Simulation summary

Pd₂Al₃ (P3̄m1, #164), interstitial Cl atom (Clᵢ) | DFT (r2SCAN) (remark: a host atom left its site as it relaxed) | relaxation volume V_rel calculated with a supercell of 180 lattice sites 16.1 Å³ | shortest defect–Al distance 2.19 Å | Bader charge on the Cl point-defect atom -1.08 e
interstitial C atom at the Σ5 (210)[001] symmetric tilt boundary of L1₂ Al₃Sc, one solute atom per 1.12 nm² | DFT (r2SCAN) (remark: not checked against measurements) | change in Griffith work of interfacial separation per solute atom (Rice-Wang, negative if embrittling), solute at the energetically preferred site on either fracture surface -0.58 eV | work of separation with solute minus that without, per area (solute at the most stable site of either fracture surface) -0.08 J m-2 | ΔE_seg,surf vs interstitial site in bulk Al₃Sc, most stable site on either fracture surface, negative if bound -0.99 eV